Within hybrid DFT (HSE06), Pt5Ge2 [C2/c, monoclinic] is found to have a calculated bandgap of 0.00 eV.
TiAlN2 [R-3m] was studied in DFT (r2SCAN), where its calculated bandgap equals 0.00 eV.
Within hybrid DFT (HSE06), a Pt3U(0001) slab [P63/mmc, hexagonal] (7.4 Å thin film) is found to have a calculated bandgap of 0.00 eV. In experiments on bulk Pt3U (P63/mmc), the band gap is 0 eV (a metal, no gap).
Within DFT-PBEsol, a ZnLiKTe2(100) slab [C2/m, monoclinic] (18.0 Å thin film) is found to have a calculated bandgap of 1.50 eV.
Within DFT-PBEsol, an Y2LaMg2(001) slab [Cmcm, orthorhombic] (5.5 Å thin film) is found to have a calculated bandgap of 0.00 eV.
Ba2SiSe5 [Cm, monoclinic] was studied in hybrid DFT (HSE06), where its calculated bandgap equals 1.76 eV.
Within HSEsol, a Cu2CaAs2(100) slab [P4/nmm, tetragonal] (8.2 Å thin film) is found to have a calculated bandgap of 0.00 eV.
Ag3PSe4 [Pmn21, orthorhombic] was studied in hybrid DFT (HSE06), where its calculated bandgap equals 1.31 eV.
a PdV(110) slab [Pnma, orthorhombic] (7.9 Å thin film) was studied in HISS, where its calculated bandgap equals 0.00 eV.
an Ag2La2O5(100) slab [C2/m, monoclinic] (18.4 Å thin film) was studied in hybrid DFT (HSE06), where its calculated bandgap equals 0.00 eV.
PdCo4 [P-3m1, trigonal] was studied in DFT (r2SCAN), where its calculated bandgap equals 0.00 eV.
an InYSe3(11-20) slab [R3c, rhombohedral] (14.1 Å thin film) was studied in hybrid DFT (HSE06), where its calculated bandgap equals 1.71 eV.
The (100) surface of Rh4Ni3Ge [I4/mmm] (9.5 Å film) was studied in DFT (r2SCAN) (remark: doubtful), where its calculated bandgap equals 0.00 eV.
Within HISS, the (11-20) surface of ScTe [P63/mmc] (6.1 Å film) is found to have a calculated bandgap of 0.00 eV.
Within HSE12s+SOC, HfCu2S3 [P21/m, monoclinic] is found to have a calculated bandgap of 1.62 eV.
Within DFT-PBEsol, rocksaline WMgN2 is found to have a calculated bandgap of 1.05 eV.